| compound | system | functional | remark | E(pre-reaction complex) − E(surface) − E(gas-phase reactant) [eV] | ΔE_rxn (separated reactants → separated products) [eV] |
|---|---|---|---|---|---|
| chlorine-passivated silicon (111) surface | reaction PH3(g) + Cl* → PH2* + HCl(g) (exchange with a surface group; the two bonds swap partners) at a surface Si atom, periodic cell with a 1.15 nm² cross section | RPBE//r²SCAN+rVV10 | not checked against measurements | 0.07 | 0.60 |